Al4AsP3 in #38 / PET-OMat-S+D3(BJ) (machine-learned potential) / formation energy: -0.53 eV per atom
Bi2TeO6 in #68 / r2SCAN+D3(BJ)-ATM / formation energy: -1.20 eV per atom
Y2NiZn in P4/mmm / rMS-RPBEl / formation energy: -0.36 eV per atom
ScRhGaAl4 in #123 / OFR2 / formation energy: -0.64 eV per atom
chalcopyrite AgAlS2 in #122 / r2SCAN+D3(BJ) (remark: doubtful: it includes the strain energy of another functional's geometry) / formation energy: -0.95 eV per atom
LuScTe in #129 / r2SCAN / formation energy: -0.88 eV per atom
Hg2SnGeAs2P2 in C2 / MS-B86bl / formation energy: 0.02 eV per atom
HfPtS2Se2 in #12 / LDA / formation energy: -0.95 eV per atom
Mg2CdZnTe4 in #160 / SevenNet-l3i5 (machine-learned potential) / formation energy: -0.67 eV per atom
PtZnC4N4 in #132 / PBEsol / formation energy: 0.16 eV per atom
PtGeSi in Imm2 / OFR2 / formation energy: 0.04 eV per atom
NbCoSi in F-43m / LDA / formation energy: -0.75 eV per atom
PdAu2Zn2 in #166 / r2SCAN / formation energy: -0.33 eV per atom
Y2S3 in #15 / AM05 (remark: doubtful: it includes the strain energy of another functional's geometry) / formation energy: -2.01 eV per atom; vs observed: Y2S3 (P21/m): formation enthalpy = -2.446 eV/atom (298 K)
In2AlNP2 in #119 / r2SCAN+SOC / formation energy: -0.30 eV per atom
CaCuRuSi2 in #119 / rSCAN (remark: doubtful: it includes the strain energy of another functional's geometry) / formation energy: -0.53 eV per atom